According to transition-state theory on rev-vdW-DF2//r2SCAN+rVV10, the reaction O-H* + MoF6 → O-MoF5* + HF at a full inhibitor layer of (dimethylamino)trimethylsilane (bound by SiMe3(NMe2) + H* → SiC3H9* + C2H7N; 2.8 per nm²) on amorphous SiO2 surface with an OH density of 4.1 nm⁻² (1.45 nm² surface unit cell, gas-phase pressure of 10 Pa) (remark: not checked against measurements; one patch of a glass that a learned potential made; the slab has a lower form; with estimated vibrations) has a log10 of the forward rate constant from the adsorbed state (s⁻¹) at 400 °C of -2.5.